First-principles data

r²SCAN+rVV10 gives monoclinic Ba3Al2P4 (#15) a ratio of bulk modulus to shear modulus of 2.20, a speed of sound (longitudinal) of 4.50 km/s, a transverse sound velocity of 2.39 km/s, an average sound speed v_avg of 2.67 km/s, a TD of 263 K and a minimum phonon thermal conductivity of 0.57 W m⁻¹ K⁻¹.
r²SCAN+U gives SrVF5 (P21/c) a ratio of bulk modulus to shear modulus of 2.10, a speed of sound (longitudinal) of 5.05 km/s, a transverse sound velocity of 2.72 km/s, an average sound speed v_avg of 3.04 km/s, a TD of 381 K and a minimum phonon thermal conductivity of 1.0 W m⁻¹ K⁻¹.
r2SCAN meta-GGA predicts that tetragonal Ni5Zn2Sb (#139) (remark: metallic, and in good metals electrons carry most of the heat) has a ratio of bulk modulus to shear modulus of 2.53, a speed of sound (longitudinal) of 5.38 km/s, a transverse sound velocity of 2.74 km/s, an average sound speed v_avg of 3.07 km/s, a TD of 398 K and a minimum phonon thermal conductivity of 1.1 W m⁻¹ K⁻¹.
r2SCAN meta-GGA predicts that rhombohedral Ba4SrCa2 (#166) (remark: metallic, and in good metals electrons carry most of the heat) has a ratio of bulk modulus to shear modulus of 1.51, a speed of sound (longitudinal) of 2.58 km/s, a transverse sound velocity of 1.53 km/s, an average sound speed v_avg of 1.70 km/s, a TD of 132 K and a minimum phonon thermal conductivity of 0.21 W m⁻¹ K⁻¹.
r2SCAN meta-GGA gives tetragonal LaAu2GaAl (#129) (remark: metallic, and in good metals electrons carry most of the heat) a ratio of bulk modulus to shear modulus of 2.79, a speed of sound (longitudinal) of 3.85 km/s, a transverse sound velocity of 1.90 km/s, an average sound speed v_avg of 2.13 km/s, a TD of 230 K and a minimum phonon thermal conductivity of 0.56 W m⁻¹ K⁻¹.
r2SCAN meta-GGA predicts that monoclinic Sr2Pd2Al3 (#12) (remark: metallic, and in good metals electrons carry most of the heat) has a ratio of bulk modulus to shear modulus of 1.95, a speed of sound (longitudinal) of 4.68 km/s, a transverse sound velocity of 2.58 km/s, an average sound speed v_avg of 2.88 km/s, a TD of 303 K and a minimum phonon thermal conductivity of 0.69 W m⁻¹ K⁻¹.
r2SCAN meta-GGA predicts that Hf2SeS2 (Immm) (remark: metallic, and in good metals electrons carry most of the heat) has a ratio of bulk modulus to shear modulus of 1.58, a speed of sound (longitudinal) of 4.47 km/s, a transverse sound velocity of 2.62 km/s, an average sound speed v_avg of 2.90 km/s, a TD of 315 K and a minimum phonon thermal conductivity of 0.71 W m⁻¹ K⁻¹.
r2SCAN meta-GGA gives tetragonal La12YAl3 (#123) (remark: metallic, and in good metals electrons carry most of the heat) a ratio of bulk modulus to shear modulus of 1.75, a speed of sound (longitudinal) of 3.24 km/s, a transverse sound velocity of 1.84 km/s, an average sound speed v_avg of 2.05 km/s, a TD of 192 K and a minimum phonon thermal conductivity of 0.38 W m⁻¹ K⁻¹.
r2SCAN meta-GGA gives rhombohedral Mg7Pd (#166) (remark: metallic, and in good metals electrons carry most of the heat) a ratio of bulk modulus to shear modulus of 2.12, a speed of sound (longitudinal) of 5.35 km/s, a transverse sound velocity of 2.87 km/s, an average sound speed v_avg of 3.21 km/s, a TD of 352 K and a minimum phonon thermal conductivity of 0.84 W m⁻¹ K⁻¹.
r2SCAN meta-GGA gives rhombohedral Co2NiPtAl4 (#166) (remark: metallic, and in good metals electrons carry most of the heat) a ratio of bulk modulus to shear modulus of 1.74, a speed of sound (longitudinal) of 6.25 km/s, a transverse sound velocity of 3.56 km/s, an average sound speed v_avg of 3.96 km/s, a TD of 509 K and a minimum phonon thermal conductivity of 1.4 W m⁻¹ K⁻¹.
r2SCAN meta-GGA predicts that tetragonal ScAuGa2 (#123) (remark: metallic, and in good metals electrons carry most of the heat) has a ratio of bulk modulus to shear modulus of 2.09, a speed of sound (longitudinal) of 4.29 km/s, a transverse sound velocity of 2.32 km/s, an average sound speed v_avg of 2.59 km/s, a TD of 298 K and a minimum phonon thermal conductivity of 0.74 W m⁻¹ K⁻¹.
r2SCAN meta-GGA gives monoclinic Na3Y(BO3)2 (#14) a ratio of bulk modulus to shear modulus of 2.36, a speed of sound (longitudinal) of 5.56 km/s, a transverse sound velocity of 2.89 km/s, an average sound speed v_avg of 3.24 km/s, a TD of 420 K and a minimum phonon thermal conductivity of 1.2 W m⁻¹ K⁻¹.